Fr2PbCl4 (I4/mmm)
functional: r2SCAN+rVV10
heat of formation: -1.92 eV atom⁻¹